Compound  Space group  Theory  Bulk modulus [GPa]
As₄Ga₂SiZn  I4̄2m  DFT-r2SCAN  75
D022-Ga₃Ti  -  DFT-r2SCAN  113